Simulation summary

According to DFT-HSE06, interstitial H near the interface of Al2SiO5 on GaN(0001) (5.1 Å into the GaN from interface 2, the N face, (000-1), of GaN against Al2SiO5, bonded to 1 Ga + 1 N at charge +1, bonded to 3 Ga at charge -1) (remark: one site in one model; a metastable level; this method missed its lab check) has a transition level above valence band of GaN (0/-1) of 1.90 eV, a transition level below conduction band of GaN (0/-1) of 1.31 eV, a transition level above valence band of amorphous Al2SiO5 (0/-1) of 2.85 eV and a transition level below conduction band of amorphous Al2SiO5 (0/-1) of 2.87 eV.

At the DFT-HSE06 level, an N-vacancy defect near the interface of pseudomorphically strained Al0.25Ga0.75N on GaN(0001) (3.5 Å into the Al0.25Ga0.75N from interface 1, the Ga face, (0001), of GaN against Al0.25Ga0.75N, at a site bonded to 1 Al + 3 Ga) (remark: one site in one model; a metastable level; this method missed its lab check) shows a transition level above valence band of GaN (+3/+2) of 0.72 eV, a transition level below conduction band of GaN (+3/+2) of 2.49 eV, a transition level above valence band of Al0.25Ga0.75N (+3/+2) of 0.90 eV, a transition level below conduction band of Al0.25Ga0.75N (+3/+2) of 2.81 eV, a transition level above valence band of GaN (+2/+1) of 0.50 eV and a transition level below conduction band of GaN (+2/+1) of 2.71 eV.

At the TASK level, a near-interface Si dangling bond with three N back-bonds at Si3N4 on both polar faces of GaN (5.1 Å into the amorphous Si3N4 from interface 2, the N face, (000-1), of GaN against Si3N4) (remark: one site in one model; the same calculation in HSE06 missed its lab check) shows a transition level above valence band of GaN (+1/0) of 1.19 eV.

According to DFT-HSE06, oxygen vacancy (V_O) in the vicinity of the Al2O3/GaN(0001) interface (1.7 Å into the amorphous Al2O3 from interface 2, the N face, (000-1), of GaN against Al2O3, at a site bonded to 3 Al) (remark: one site in one model; a metastable level; a lower structure may be missing; this method missed its lab check) has a transition level above valence band of GaN (+2/+1) of 2.66 eV, a transition level below conduction band of GaN (+2/+1) of 0.55 eV, a transition level above valence band of amorphous Al2O3 (+2/+1) of 3.92 eV and a transition level below conduction band of amorphous Al2O3 (+2/+1) of 1.52 eV.

According to TASK, an N vacancy near the interface of SiO2 on the polar faces of GaN (3.9 Å into the GaN from interface 1, the Ga face, (0001), of GaN against SiO2, at a site bonded to 4 Ga) (remark: one site in one model; one charge is only metastable; the same calculation in HSE06 missed its lab check) has a transition level above valence band of GaN (+2/+1) of -0.05 eV.

At the TASK level, interstitial H near the interface of pseudomorphic Al0.5Ga0.5N on GaN(0001) (2.4 Å into the Al0.5Ga0.5N from interface 1, the Ga face, (0001), of GaN against Al0.5Ga0.5N, bonded to 1 N at charge +1, bonded to 2 Al + 1 Ga at charge -1) (remark: one site in one model; its depth differs with its charge; the same calculation in HSE06 missed its lab check) shows a transition level above valence band of GaN (+1/-1) of 2.35 eV.